Computed values

According to HSE06, Mg-on-Ga substitutional defect near the amorphous Al2O3/amorphous InGaZnO4 heterointerface (site in the amorphous InGaZnO4 film, 0.2 Å off interface 2, CN = 5 (O)) (remark: one site in one model; a metastable level; this method missed its lab check; includes rebonding) has an optical (vertical) transition level ε_opt(0→-1) with respect to the valence band maximum of amorphous InGaZnO4 of 3.32 eV, an E_relax after vertical transition (0 → -1) of 1.71 eV and an offset ΔQ of the potential energy minima in the configuration coordinate diagram, 0/-1 of 7.8 amu^½ Å.